| Compound | System | Functional | Remark | Infrared intensity (per cell, field normal to the surface) [km/mol] |
|---|---|---|---|---|
| OH-terminated α-cristobalite SiO2(101) with 4.9 single Si-OH groups per nm² | band of the symmetric Si-N stretch of N bonded to two C and Si (mixed with the Si-C stretch of CH3 bonded to Si; symmetric N-C stretch of CH3 bonded to N; one mode per cell) at the reacting site after the step O-H* + SiMe2(NMe2)2 → O-SiMe(NMe2)2* + CH4, 1.6 nm² cell | r²SCAN+rVV10 | not checked against measurements; the product may have lower forms; less sure, as it couples to atoms that were held | 0.1 |